Calculated properties

RuCl(CO)2* on Al/Ru-terminated RuAl(110)
functional: r²SCAN+rVV10//rev-vdW-DF2
remark: the same calculation in rev-vdW-DF2 missed its lab check; the slab's lower magnetic state isn't used
formation energy relative to Ru(s), CH4(g), H2O(g), HCl(g) and H2(g): 1.30 eV

B1 MgO with 4 substitutional Be on the Mg sublattice per 16-formula-unit supercell, one SQS cell, (111) epitaxial film in-plane matched to TiN, P1 symmetry, pseudocubic axes with a ≤ b ≤ c
functional: LDA
remark: not checked against measurements; for one orientation of the dopants; the film keeps a shear from its dopants' order
length of lattice vector a: 4.142 Å
unit cell parameter b: 4.147 Å
c-axis length: 4.170 Å

the second transition state in the aqueous cleavage of the B-O bond of B(OH)2-OSi(OH)3 (a cluster model of borosilicate glass) by OH⁻, 1 further explicit water, etchant at 1 mol/L, associative path; at this point: B-O breaks
functional: B3LYP-D4/C-PCM
length of the B–O bond to the leaving group: 2.150 Å
imag. freq. (abs. value): 196 cm⁻¹

In-Ga-O in the amorphous phase (In:Ga at. ratio 1:1), In atom (bonded to 4 O and 1 H; to 5 O without the defect; 2.01 Å from the defect) at an O vacancy holding two H (charge +2; as one H on metal and a hydroxyl; the missing O was bonded to 3 In and 1 Ga; nearest metals In at 2.0 Å, In at 2.2 Å, Ga at 2.4 Å, In at 2.8 Å and In at 3.8 Å)
functional: r2SCAN
remark: not checked against measurements; a learned potential made the glass; without the cell's charged background, about 0.2 eV higher per unit of positive charge; with the core hole its sign may differ
ΔEB(In 1s, initial state) with respect to the pristine-film In average: 0.64 eV
In 1s binding energy shift in the initial-state approximation, relative to the same atom without the defect: 0.55 eV

hydroxylated (101) face of α-cristobalite SiO2 with 4.9 OH nm⁻² present as single silanols, band of the bend of OH bonded to Si (mixed with the Si-O stretch of OH bonded to Si; motion of the slab's own bonds; one mode per cell) at the reacting site before the step O-H* + Ru(EtCp)(dmpd) → O-Ru(dmpd)* + EtCpH (dmpd = 2,4-dimethylpentadienyl), 1.6 nm² supercell
functional: rev-vdW-DF2
remark: not checked against measurements
absolute IR intensity A per cell (E-field perpendicular to the surface): 11 km/mol

neutral Sc–O bond hydrolysis in ScF2(H2O)–OSc(OH)2(H2O) (Sc2O3 cluster model) in water, hydrolytic cleavage in neat water with 3 additional explicit waters
functional: PBE0-D3(BJ)/SMD//B3LYP-D4
remark: this method missed its lab check; includes the metal's uptake of water; the metal may hold too few waters; forms with a further bridge, which can be much lower, were left out
relative Gibbs energy of the pre-reactive complex (25 °C, separated reactants as zero): -68.2 kJ mol⁻¹
relative Gibbs free energy of the Sc–O cleavage TS at 25 °C (separated reactants = 0): -28.1 kJ mol⁻¹
Gibbs free energy change from the separated reactants to the product complex at 25 °C: -45.4 kJ mol⁻¹

reaction H2* + F* → HF* + H* on Al-terminated D023-ZrAl3(110)
functional: RPBE//rev-vdW-DF2
remark: not checked against measurements
ΔE of reaction with adsorbates at infinite separation: 1.34 eV

In-Ga-O in the amorphous phase (In:Ga at. ratio 2:1), O atom (bonded to 3 In and 1 Ga at 2.08 to 2.25 Å), quenched sample no. 3, free of defects
functional: HSE06 on r²SCAN geometries
remark: such values missed their lab check; a learned potential made the glass
oxygen-17 quadrupolar coupling C_Q: 1.71 MHz

the aqueous cleavage of the Si-N bond of SiF3-NHSiH3 (a cluster model of silicon nitride) by OH⁻, no further explicit waters, etchant at 1 mol/L, associative path
functional: LC-ωPBE-D3(BJ)/SMD//B3LYP-D4
remark: this method missed its lab check; with so few waters the separated reactants lie too high, so the etchant seems too reactive
relative Gibbs energy of the pre-reactive complex (25 °C, separated reactants as zero): -40.6 kJ mol⁻¹
Gibbs free energy difference ΔG at 25 °C of transition state 1 (Si-O formation accompanied by H transfer) with respect to the sum of the isolated reactants: 12.7 kJ mol⁻¹
free energy ΔG of the reaction intermediate referenced to infinitely separated reactants (adduct, 25 °C): -130.5 kJ mol⁻¹
ΔG(TS2, Si–N cleavage + H transfer) vs. separated reactants at 25 °C: -14.7 kJ mol⁻¹
Gibbs free energy change from the separated reactants to the product complex at 25 °C: -99.3 kJ mol⁻¹

ionization equilibrium Co(CH2N5)2(H2O)4 ⇄ H⁺ + Co(CH2N5)2(OH)(H2O)⁻ + 2 H2O in aqueous medium, ligand, in any protonation state: 5-aminotetrazolate
functional: PBE0-D3(BJ)/SMD//B3LYP-D4 with 12 explicit outer waters
remark: the same calculation in ωB97M-V/SMD missed its lab check; the method's mean absolute error on like measurements is 2.2 log units
acid dissociation constant (pKa) at 25 °C: 5.8

bare anatase TiO2(101), reaction SiH3* → SiH2* + H* (further dissociation; following SiH3(NiPr2) → SiH3* + NiPr2*; the grafted Si is bonded to one O of the surface), 1.16 nm² cell
functional: transition-state theory on r²SCAN+rVV10
remark: not checked against measurements
log₁₀ of the first-order rate constant for barrier crossing at 100 °C, in s⁻¹: -0.1
log₁₀ of the first-order rate constant for barrier crossing at 200 °C, in s⁻¹: 2.5
log₁₀ of the first-order rate constant for barrier crossing at 300 °C, in s⁻¹: 4.3
log₁₀ of the first-order rate constant for barrier crossing at 400 °C, in s⁻¹: 5.5

Ga-Zn-O in the amorphous phase (Ga:Zn at. ratio 2:1), O atom (bonded to 2 Ga and 1 Zn at 1.84 to 1.97 Å), quenched sample no. 8, free of defects
functional: r2SCAN
remark: such values missed their lab check; a learned potential made the glass
oxygen-17 quadrupolar coupling C_Q: 5.17 MHz
quadrupolar asymmetry parameter ηQ: 0.29

Ru(EtCp)2 adsorbed on hydroxylated monoclinic HfO2(001), with 7.6 bridging OH per nm², adsorbed as the whole molecule, 0.95 per square nanometre
functional: rev-vdW-DF2//r²SCAN+rVV10
remark: not checked against measurements
E_ads (negative for stable adsorption): -0.88 eV

alpha-Al2O3 in R-3c, C on O's site next to Ge on Al's site, charge 0, spin 1/2, about C1 symmetry, nucleus: Al with 5 O at 1.86 to 2.05 Å and 1 C at 2.03 Å, 2.03 Å from the atom with the most spin
functional: HSE06
remark: the isotropic part lacks core polarization
²⁷Al principal hyperfine constant Aii (smallest in magnitude): 62.0 MHz
²⁷Al principal hyperfine constant Aii (middle in magnitude): 62.1 MHz
largest-magnitude principal value of the ²⁷Al hyperfine tensor: 86.1 MHz

MoCl(ad) → Mo(ad) + Cl(ad) on the Si-terminated Mo3Si(110) slab pre-dosed with 5.9 O per nm², 1.35 nm² surface supercell
functional: harmonic transition-state theory on r²SCAN+rVV10//rev-vdW-DF2
remark: the same calculation in rev-vdW-DF2 missed its lab check on clean surfaces' barriers; the barrier may be too high, as the path starts above the reactants' lowest state; the layer rearranges into a higher form than its reference, and a lower one may exist
log10 of the rate constant of the forward reaction in s⁻¹ at 200 °C: -0.4
log10 of the rate constant of the forward reaction in s⁻¹ at 300 °C: 1.8
log10 of the rate constant of the forward reaction in s⁻¹ at 400 °C: 3.4

bare Mo(110), Ta atom (bonded to 5 F, and to Mo of the surface) of intact adsorbed TaF5, coverage 0.89 per nm²
functional: r²SCAN ΔSCF on r²SCAN+rVV10 geometries
remark: not checked against measurements; partly dissociated, with a bond stretched by over 18%; less sure for a transition metal in a compound
shift in Ta 4f7/2 core ionisation energy (binding energy plus adsorbate-free surface work function) relative to tantalum attached to 5 F in TaF5 gas: -6.50 eV
initial-state Ta 4f7/2 binding energy shift (vs. Ta bound to 5 F in gaseous TaF5, work function of the adsorbate-free surface added): -1.97 eV
final-state (FS) term of the Ta 4f7/2 CLS (ref. Ta bound to 5 F in TaF5 gas, adsorbate-free surface WF added): -4.53 eV

BPSG (Si28B6P4O75 model, Si:B:P = 14:3:2), reaction P-O + CH3OH → P-OCH3 + H-O of one molecule with one P-O bond, single representative site, bond length 1.57 Å, bond angle 163° at the leaving O, nearest neighbors 4 O for the attacked P and 1 P and 1 Si for the leaving O
functional: PBE0-D3(BJ) on r²SCAN+rVV10 geometries
remark: the same calculation in r2SCAN+rVV10 missed its lab check on reaction energies; the glass is a bond-switching model
overall reaction energy from the free gas molecule and guest-free glass to the product (negative if downhill): 0.17 eV

clean InAs (111)B substrate with the (2×2) surface structure, reaction H2O(g) → OH* + H* (dissociative adsorption) at two atoms of one trimer (bare As and bare As), surface cell area 1.92 nm²
functional: r²SCAN+rVV10
remark: this method missed its lab check on barriers
activation energy from the adsorbed state: 1.47 eV
ETS relative to separated reactants: 1.16 eV
energy barrier of the reverse step: 0.76 eV
overall kinetic barrier (largest cumulative energy climb between any state and a later one): 1.47 eV

an O dangling bond (backed by one Hf) with F in place of the O near the interface of amorphous HfO2 on monolayer MoS2, 2.0 Å into the amorphous HfO2 from interface 1
functional: HSE06+D3(BJ)
remark: one site in one model; shallow levels aren't counted
most stable charge state from VBM to CBM of ML MoS2: 0.00 e

iridium monosilicide (001) surface in Pnma, no. 62, MnP-type structure, axes b < a < c, 18.8 Å slab, with a stepped cut in a cell of 5.54 × 6.50 Å, for the Si atom 0.29 Å below the outermost atom
functional: r2SCAN
remark: r2SCAN probably overstates the clean faces' magnetism
Bader effective charge Q: 1.00 e
closest Si-Ir contact: 2.356 Å

β-Si3N4(0001) (NH2: 6.0 nm⁻², NH: 6.0 nm⁻²), etch step (*N)2(*NH)Ge(NH2) + HCl(g) → (*N)2(*NH)GeCl + NH3(g) (HCl replacing NH2; Ge in place of the reacting Si atom), 1.50 nm² supercell
functional: HSE06-D3(BJ)//r²SCAN+rVV10 with a CCSD(T) cluster correction
remark: not checked against measurements; a proton is already shared or passed in the adsorbed state
initial-state adsorption energy Ead (negative for binding): -0.90 eV

bulk CaF2 crystal in Fm-3m, etch reaction CaF2(s) + 2 HI(g) → CaI2(g) + 2 HF(g)
functional: rev-vdW-DF2//r²SCAN+rVV10
remark: only r2SCAN+rVV10 has a lab check's verdict
net reaction energy per atom removed: 3.81 eV

the reaction Ir(Me-amd)(CO)2* → Ir(CO)2* + Me-amd* on Ir(111) precovered with 5.6 NH per nm², 1.61 nm² cell, Me-amd: N,N'-dimethylacetamidinate
functional: optB88-vdW//rev-vdW-DF2
remark: the same calculation in rev-vdW-DF2 missed its lab check on clean surfaces' barriers; the layer has a lower arrangement that the search missed; the layer rearranges into a higher form than its reference, and a lower one may exist; the search may have missed a lower arrangement of the layer
forward activation barrier from the adsorbed reactant: 0.38 eV
transition-state energy relative to the gas-phase reactant: -2.06 eV
ΔETS relative to the clean surface (gas-phase reference for both): 0.97 eV

Ge4Se3S in P-1, Ru on Ge's site, an ordered alloy, on the 2i site with 1 S + 2 Se neighbours at a mean 2.53 Å
functional: G0W0 from r²SCAN + r²SCAN+rVV10 relaxation energies
remark: less sure for a partly filled d or f shell; a charge may not be stable; not converged with the cell's size; not checked against measurements
trap level Et − Ev (0/-): 1.15 eV
trap level Et − Ev (-/2-): 1.26 eV

elemental ruthenium in P63/mmc, no. 194, complex of an interstitial O atom and a substitutional S_Ru defect, supercell size: 96 sites
functional: r2SCAN
remark: not checked against measurements; the interaction reaches far, so further shells and periodic images may matter
E_bind for the most energetically favourable geometry found (positive if bound): 1.249 eV

WC in P-6m2, dissolved Pt, rich limits set by the pure elements or spontaneous vacancies, ignoring other compounds
functional: RPBE on r²SCAN geometries
remark: not checked against measurements
equilibrium interstitial diffusion activation energy Q in the W-rich limit, measured from its lowest-energy site: 9.96 eV
equilibrium interstitial diffusion activation energy Q in the C-rich limit, measured from its lowest-energy site: 10.36 eV

Si0.5Ge0.5(100)-(2×1), with one H on each dimer atom, C atom (in CH3O; bonded to 3 H and O) of reacted HCHO (turned into CH3O (with H from the slab, on Si)), coverage 0.82 per nm²
functional: PBEsol ΔSCF on r²SCAN+rVV10 geometries
remark: not checked against measurements; one random arrangement of the alloy; other products may be lower
C 1s BE shift from the gas-phase HCHO value for C with bonds to 2 H and O: -3.81 eV

one N atom on an unsupported h-BN monolayer with a 21.8° misorientation tilt boundary of five- and seven-membered rings bearing B–B bonds, relaxed defect with distinct sides, one designated upper
functional: rev-vdW-DF2 on r²SCAN+rVV10 geometries
remark: r2SCAN+rVV10 missed the one such barrier measured; bonds of the sheet break open; only between two bound sites, not for getting free; leaving the opening costs more; changing places with one of the sheet's atoms may be far easier; partly strain, at r2SCAN+rVV10's lattice constant
barrier to pass through the sheet from where it lands, from above: 2.83 eV
barrier to pass through the sheet from where it lands, from below: 1.75 eV

a-InGaZnO (In:Ga:Zn = 1:1:4), Zn atom (bonded to 3 O and 1 H; to 4 O without the defect; 1.74 Å from the defect) at an O vacancy holding one H (charge -1; as H on metal; the missing O was bonded to 1 In and 3 Zn; nearest metals Zn at 1.7 Å, Zn at 1.9 Å, Zn at 2.0 Å, In at 2.4 Å and Zn at 3.6 Å)
functional: HSE06 on r²SCAN geometries
remark: such values missed their lab check; a learned potential made the glass; it may ionize in a larger cell; metals trap two of the electrons, and in HSE06 such forms are almost never as stable as charge +1; includes a lasting rearrangement of the glass
nuclear quadrupole coupling constant C_Q of ⁶⁷Zn: -25.0 MHz

Mo5Si3-on-Mo5Si3(110) thermal ALD (Si-terminated starting surface, MoOCl4 pulse then SiH3N(CH3)2 pulse), doses: 10 Pa for 2 s then 100 Pa for 10 s, with 5 s purges
functional: a mean-field microkinetic model on rev-vdW-DF2 (worse than guessing on published processes)
remark: this model missed its lab check; saturation is unsure, as dense layers rebuild the surface; no growth of Mo5Si3, with solid C favoured; that may be false, as this functional puts deposition too far uphill
net growth per cycle of molybdenum at a deposition temperature of 200 °C: 0.00 atoms/nm²
net growth per cycle of silicon at a deposition temperature of 200 °C: 0.00 atoms/nm²
net growth per cycle of molybdenum at a deposition temperature of 300 °C: 0.00 atoms/nm²
net growth per cycle of silicon at a deposition temperature of 300 °C: 0.00 atoms/nm²

the gas-phase protolysis Nb(CH3O)5 + HCl → Nb(CH3O)4Cl + CH3OH
functional: transition-state theory with Eckart tunneling on ωB97M-V//ωB97X-D3(BJ)
remark: this method missed its lab check on rates; overstated, as the saddle lies below the reactants
log10 of the high-pressure-limit rate constant (cm³ molecule⁻¹ s⁻¹) at 100 °C: -10.6
log10 of the high-pressure-limit rate constant (cm³ molecule⁻¹ s⁻¹) at 200 °C: -11.3
log10 of the high-pressure-limit rate constant (cm³ molecule⁻¹ s⁻¹) at 300 °C: -11.7
log10 of the high-pressure-limit rate constant (cm³ molecule⁻¹ s⁻¹) at 400 °C: -12.0

IrAl in Pm-3m, no. 221, random distribution of Cl on the Ir sublattice, Ir-site fraction 12%, overall site fraction 6.1/100, no phonons, direction-averaged
functional: r²SCAN + Kubo-Greenwood on PBEsol geometries
remark: spin-orbit coupling, which is left out, would probably raise it; many defects may have changed form on relaxing; not fully relaxed
ρ0: 139 μΩ-cm
residual resistivity per unit defect concentration: 23 μΩ cm per % of sites